Calculated properties

When VNi5Zn2 [I4/mmm] is calculated with r²SCAN, the shear modulus is 93.5 GPa, the Young's modulus is 243 GPa, the Poisson ratio is 0.30, the density is 8.79 g/cm³, the hydrostatic bulk modulus is 199 GPa and the universal anisotropy index is 1.1.

We ran HSE06 on Na2TlCrCl8 [P2/m] and found that its theoretical band gap is 2.43 eV.

When Sr2ZnBiN [P2_1/m] is calculated with r²SCAN+rVV10 shifted to the HSE06 gap, the refractive index at long wavelengths is 3.10, the electronic permittivity is 9.58, the refractive index at 589 nm is 3.77, the birefringence at long wavelengths is 0.739, the birefringence at 589 nm is 0.645 and the onset of direct absorption at 1 per μm is 0.87 eV.

We ran r²SCAN on PdSe [P63/mmc] and found that its formation energy is -0.30 eV/atom.

We ran r²SCAN on Mn2ZnC [R-3m] and found that its net magnetic moment is 1.24 μB/atom.

We ran r²SCAN on CsCu2MoBr8 [C2/m] and found that its mean spins with what they induce (Cu) is 0.61 μB and its mean spins with what they induce (Mo) is 2.22 μB.

We ran r²SCAN on LiBe2AsH2 [P2_1/m] and found that its field gradient Vzz (Li) is 0.065 ×10²¹ V/m², its field gradient's asymmetry (Li) is 0.92, its quadrupole coupling size (Li) is 0.063 MHz, its highest NQR line (Li) is 0.036 MHz, its field gradient Vzz (Be) is -0.19 ×10²¹ V/m² and its field gradient's asymmetry (Be) is 0.32.

We ran r²SCAN on VB3 [R-3m] and found that its bulk modulus is 277 GPa.

We ran r²SCAN on Y6Fe2Al [Immm] and found that its volume is 25.8 Å³/atom.

When Tl2CdUBr8 [P2/m] is calculated with r²SCAN+U shifted to the HSE06 gap, the onset of direct absorption at 1 per μm is 2.90 eV, the theoretical onset above band gap is 0.17 eV, the onset of direct absorption at 10 per μm is 4.40 eV, the direct absorption at 589 nm is 0.00 per μm and the efficiency of an ideal solar cell 0.5 μm thick by direct absorption is 4.9 %.

We ran r²SCAN on Hf3CoBi [P2_1/m] and found that its field gradient Vzz (Co) is 3.80 ×10²¹ V/m², its field gradient's asymmetry (Co) is 0.44, its quadrupole coupling size (Co) is 38.6 MHz, its highest NQR line (Co) is 8.11 MHz, its field gradient Vzz (Bi) is 15.7 ×10²¹ V/m² and its field gradient's asymmetry (Bi) is 0.12.

When Ba6ThO8 [Fm-3m] is calculated with r²SCAN, the theoretical least direct gap is 3.13 eV and the theoretical band gap with spin-orbit coupling is 2.91 eV.

When HfZrZn17 [R3m] is calculated with r²SCAN, the interband ε2 (0.5 eV) is 60, the interband ε2 (0.75 eV) is 49, the interband ε2 (1 eV) is 37, the interband ε2 (1.25 eV) is 28, the interband ε2 (1.5 eV) is 27 and the interband ε2 (2 eV) is 30.

When ErPt [Pnma] is calculated with r²SCAN, the plasma frequency is 4.09 eV, the rms Fermi velocity is 5.14 ×10⁵ m/s, the resistivity times mean free path is 16.0 ×10⁻¹⁶ Ω m², the lowest plasma frequency is 3.38 eV, the highest plasma frequency is 4.58 eV and the resistivity times mean free path along best axis is 13.0 ×10⁻¹⁶ Ω m².

When CaLaTe2 [R-3m] is calculated with r²SCAN+rVV10, the states at the Fermi level per eV per atom of its element (Ca 3d) is 0.26, the states at the Fermi level per eV per atom of its element (La 5d) is 1.18, the states at the Fermi level per eV per atom of its element (La 4f) is 0.17, the states at the Fermi level per eV per atom of its element (Te 5s) is 0.003 and the states at the Fermi level per eV per atom of its element (Te 5p) is 0.069.

When CsNaThO3 [P2_1/m] is calculated with r²SCAN shifted to the HSE06 gap, the refractive index at 589 nm (at 26° from c) is 1.75, the refractive index at 589 nm (at 44° from a) is 1.79 and the refractive index at 589 nm (along b) is 1.82.